* La7Pt2Au2 (Imm2, #44): DFT-r2SCAN Au 5d PDOS per atom integrated over occupied states 9.5, centroid of the occupied Au 5d PDOS (EF = 0) -5.05 eV
* MgGa2TiO6 (R3, #146): r2SCAN shifted to the HSE06 gap long-wavelength refractive index 2.01, optical permittivity ε_opt 4.04, refractive index at 589 nm 2.05, Δn (long-wavelength limit) 0.058, optical birefringence at 589 nm 0.064, Abbe coefficient 33
* FeRh5Pt6 (Immm, #71): DFT-r2SCAN average volume per atom 14.4 Å³/atom
* RuCuGa2 (Cmme): DFT-r2SCAN Ru 4d PDOS at EF (states/eV/Ru atom) 0.74, Cu 3d PDOS at EF (states/eV/Cu atom) 0.070, Ga 4s PDOS at EF (states/eV/Ga atom) 0.027, Ga 4p PDOS at EF (states/eV/Ga atom) 0.14
* Sc2Pd2Au (P4/mbm, #127): DFT-r2SCAN colour parameter L* 72, a* 3, CIELAB b* 1, C* 4
* KSn3Br7 (C2/m, #12), 119Sn Mössbauer spectroscopy: r2SCAN+rVV10 average Mössbauer isomer shift (IS) referenced to CaSnO3 or SnO2 4.21 mm/s
* C3H6N8O (P21/c, #14): r2SCAN + SOC hole-band spin splitting 0.00 meV, linear-in-k valence-band spin-splitting parameter 0.00 eV Å, spin-splitting energy ΔE (CB) 0.00 meV, k-linear conduction-band spin-splitting coefficient 0.00 eV Å
* Ca2FeRhO6 (P-1, #2): r2SCAN+U principal EFG component Vzz at the Rh site 2.95 ×10²¹ V/m², EFG asymmetry parameter η at the Rh site 0.67